Computed values

DFT-r2SCAN predicts that PdY (Cmcm, #63) has a unit-cell edge length a of 3.7325 Å, a cell parameter along the b axis of 10.4854 Å and a lattice parameter c of 4.5607 Å. DFT-PBEsol gives cubic zinc-blende AlN with 8.33% of the cations substituted by In (σ = 0, single SQS configuration, Al₄₄In₄N₄₈) (remark: not checked against measurements) a cell parameter a of 4.425 Å. DFT (LDA) predicts that perovskite-type SrTiO₃ in which indium replaces 1 of the titanium atoms and fluorine replaces 1 of the oxygen atoms in 8 formula units (lowest-energy config. found, stress = 0, SG P1, pseudocubic a ≤ b ≤ c) (remark: not checked against measurements) has a lattice parameter along the a axis of 3.883 Å, a unit-cell edge length b of 3.883 Å, a lattice parameter c of 3.893 Å, a cell volume divided by the number of formula units of 58.69 Å³, an average cation–anion–cation bond angle between linked octahedra of 165.9 deg and a max(abs(α − 90°), abs(β − 90°), abs(γ − 90°)) of 0.2 deg. DFT-r2SCAN gives zinc-blende-type GaN alloyed with Mg and Hf at cation fractions of 8.33% and 8.33%, respectively (σ = 0, single SQS configuration, Ga₄₀Mg₄Hf₄N₄₈) (remark: not checked against measurements) a cell parameter a of 4.553 Å. DFT (LDA) gives Hf-substituted wurtzite ZnO (cation-site fraction 2.08%) with compensating cation vacancies (cation-site fraction 2.08%) (σ = 0, single SQS configuration, Zn₄₆HfO₄₈) (remark: not checked against measurements) a cell parameter a of 3.200 Å and a lattice constant c of 5.141 Å. r²SCAN+rVV10 predicts that a periodic anatase TiO₂/SnO₂ (100) heterostructure (1 and 1 cation planes in turn, stress-free, space group Pmma, the ideal anatase cell's axes) (remark: not checked against measurements) has a lattice parameter along the a axis of 3.835 Å, a unit-cell edge length b of 3.900 Å, a lattice parameter c of 10.009 Å and a cell volume divided by the number of formula units of 37.43 Å³. DFT-r2SCAN predicts that wurtzite GaN with Zn on 8.33% of the cation sites and Sn on 8.33% of the cation sites (stress-free, one quasi-random Ga40Zn4Sn4N48 cell) (remark: not checked against measurements) has a cell parameter a of 3.218 Å and a lattice constant c of 5.231 Å. DFT (LDA) gives layered hexagonal phase of AlN with a scandium cation fraction of 41.7%, constrained to stay flat (σ = 0, single SQS configuration, Al₂₈Sc₂₀N₄₈) a cell parameter a of 3.442 Å and a lattice constant c of 4.253 Å.